HSE06+BSE gives MgSnSi$_{2}$O$_{7}$ (C2) (on the lattice of MgTiSi2O7) a reflectivity at 589 nm of 8.257 % and an index of refraction at 589 nm of 1.806.
r2SCAN meta-GGA gives Cu$_{2}$GeS$_{3}$ (Cm) (Cm order) a reflectivity at 589 nm of 26.54 %, an index of refraction at 589 nm of 2.868, an Im(ñ) at 589 nm of 0.809, an index of refraction at 193 nm of 2.315 and an Im(ñ) at 193 nm of 1.601.
r2SCAN meta-GGA gives the Nb-Ir compound NbIr (P4/mmm) (+2% uniaxial strain along [001]) a reflectivity at 589 nm of 55.85 %, an index of refraction at 193 nm of 1.289 and an Im(ñ) at 193 nm of 2.821.
DFT (PBEsol) gives Zr2Co2Li (Immm) (-2% uniaxial strain along [010]) a reflectivity at 589 nm of 53.25 %, an index of refraction at 589 nm of 3.284, an Im(ñ) at 589 nm of 3.122, an index of refraction at 193 nm of 0.759 and an Im(ñ) at 193 nm of 2.106.
DFT (PBEsol) gives the Fe-Pt-Ni compound Fe$_{4}$Pt$_{5}$Ni (P4/mmm) (at 1.5 GPa) a reflectivity at 589 nm of 67.24 %, an index of refraction at 589 nm of 3.162, an Im(ñ) at 589 nm of 4.614, an index of refraction at 193 nm of 1.304 and an Im(ñ) at 193 nm of 1.736.
DFT (PBEsol) predicts that Ag3CuBr8 (R-3m) has a reflectivity at 589 nm of 30.80 %, an index of refraction at 589 nm of 1.150, an Im(ñ) at 589 nm of 1.423, an index of refraction at 193 nm of 2.299 and an Im(ñ) at 193 nm of 1.012.
r2SCAN meta-GGA gives zirconium thallium cadmium carbide (Zr$_{4}$TlCdC$_{2}$) (P$\bar{6}$m2) a reflectivity at 589 nm of 47.38 %, an index of refraction at 589 nm of 2.975, an Im(ñ) at 589 nm of 2.611, an index of refraction at 193 nm of 1.788 and an Im(ñ) at 193 nm of 1.999.
r2SCAN meta-GGA predicts that CuAl2-type FeGe$_{2}$ has a reflectivity at 589 nm of 54.26 %, an index of refraction at 589 nm of 3.897, an Im(ñ) at 589 nm of 3.178, an index of refraction at 193 nm of 1.281 and an Im(ñ) at 193 nm of 3.020.
DFT (PBEsol) gives LaY$_{2}$RhPd$_{2}$In$_{3}$ (Amm2) a reflectivity at 589 nm of 49.29 %, an index of refraction at 589 nm of 2.893, an Im(ñ) at 589 nm of 2.768, an index of refraction at 193 nm of 1.133 and an Im(ñ) at 193 nm of 1.774.
Measurements on GeTe (R3m) at ambient pressure find a refractive index of 6. LAK predicts that gamma-GeTe (Pnma) (at 1 GPa) (remark: doubtful: the cell's symmetry or starting geometry may have kept it from a lower structure) has a reflectivity at 589 nm of 77.90 %, an index of refraction at 589 nm of 3.161, an Im(ñ) at 589 nm of 6.317, an index of refraction at 193 nm of 1.699 and an Im(ñ) at 193 nm of 1.184.
SCAN+rVV10 predicts that hafnium palladium nickel silicide (Hf$_{2}$PdNiSi$_{4}$) (Pm) has a reflectivity at 589 nm of 53.39 %, an index of refraction at 589 nm of 3.696, an Im(ñ) at 589 nm of 3.109, an index of refraction at 193 nm of 1.728 and an Im(ñ) at 193 nm of 2.549.
DFT (PBEsol) gives Ti3WCN2 (Imm2) a reflectivity at 589 nm of 53.38 %, an index of refraction at 589 nm of 3.103, an Im(ñ) at 589 nm of 3.129, an index of refraction at 193 nm of 1.842 and an Im(ñ) at 193 nm of 2.050.
DFT (PBEsol) predicts that the W-Au compound WAu$_{5}$ (P$\bar{6}$2m) has a reflectivity at 589 nm of 49.39 %, an index of refraction at 589 nm of 3.565, an Im(ñ) at 589 nm of 2.709 and an Im(ñ) at 193 nm of 2.019.
DFT (PBEsol) gives ordered Cd$_{0.8}$Zn$_{0.2}$O (R3m) (at 2 GPa) a reflectivity at 589 nm of 15.24 %, an index of refraction at 589 nm of 2.050, an Im(ñ) at 589 nm of 0.610, an index of refraction at 193 nm of 1.896 and an Im(ñ) at 193 nm of 0.677.
DFT (PBEsol) predicts that lanthanum copper silicide (La$_{3}$Cu$_{4}$Si$_{4}$) (I$\bar{4}$3m) has a reflectivity at 589 nm of 59.00 %, an index of refraction at 589 nm of 3.018, an Im(ñ) at 589 nm of 3.647, an index of refraction at 193 nm of 1.008 and an Im(ñ) at 193 nm of 2.104.
r2SCAN meta-GGA gives B19 TiPt (Pmma) (+4.5% uniaxial strain along [010]) a reflectivity at 589 nm of 48.79 %, an index of refraction at 589 nm of 3.291, an Im(ñ) at 589 nm of 2.701, an index of refraction at 193 nm of 1.506 and an Im(ñ) at 193 nm of 2.509.